SrHf$_2$Pt$_2$ (space group I4/mmm, tetragonal) by r2SCAN meta-GGA => Hf 5d PDOS per atom integrated over occupied states 3.1, barycentre of the filled part of the Hf 5d band referenced to the Fermi energy -2.62 eV, Pt 5d PDOS per atom integrated over occupied states 8.9, barycentre of the filled part of the Pt 5d band referenced to the Fermi energy -4.34 eV
NiSbF (space group Pmn21) by r2SCAN meta-GGA => Ni-3d N(E$_F$) per eV per Ni atom 0.31, Sb-5s N(E$_F$) per eV per Sb atom 0.031, Sb-5p N(E$_F$) per eV per Sb atom 0.26, F-2p N(E$_F$) per eV per F atom 0.021
KLiTiS$_3$ (space group C2/c, monoclinic) by r2SCAN meta-GGA => mean Bader atomic volume of potassium 21.0 Å^3, mean Bader atomic volume of lithium 3.7 Å^3, mean Bader atomic volume of titanium 9.6 Å^3, mean Bader atomic volume of sulfur 32.8 Å^3
ScCoSi$_3$ (space group I4mm, tetragonal) by r2SCAN meta-GGA => ΔH$_f$ -0.50 eV per atom
LaRhPdSnSb (space group P4/nmm) by r2SCAN meta-GGA => bulk modulus K 109 GPa
TlLaSeS (space group R3m) by r²SCAN+rVV10 => ΔH$_f$ -1.69 eV per atom
GaSiSe$_3$ (space group C2/m, monoclinic) by r²SCAN+rVV10 shifted to the HSE06 gap => refractive index in the long-wavelength limit 2.67, electronic contribution to the dielectric constant 7.15, refractive index at 589 nm 2.90, optical anisotropy Δn in the long-wavelength limit 0.228, refractive-index anisotropy at 589 nm 0.246, E$_{onset}$ (direct absorption, α = 1/μm) 2.66 eV
Li$_2$Sn$_5$ (space group P4/mbm, tetragonal) by r2SCAN meta-GGA => stiffness coefficient c$_{11}$ 63.5 GPa, stiffness coefficient c$_{12}$ 56.1 GPa, stiffness coefficient c$_{13}$ 21.9 GPa, stiffness coefficient c$_{33}$ 99.1 GPa, stiffness coefficient c$_{44}$ 26.3 GPa, stiffness coefficient c$_{66}$ 17.0 GPa